Calculated properties

reactant-side complex (gas-phase ligand exchange, MoI₄ + SiH(CH₃)₃ → MoHI₃ + SiI(CH₃)₃), triplet state | ωB97X-D3(BJ) | Si-I bond distance (bond that forms during the reaction) 3.90 Å | bond order (Mayer) of the Si–I bond formed on going from reactants to products 0.04